DFT results

Crystal, Space group, Case, Functional, Remark, Electron work function [eV]
CrHV(010) surface, Cm, 5.8 Å slab, LDA, doubtful, 3.65
GeNiTi(100) surface, Pnma, 12.3 Å slab, TPSS, -, 2.73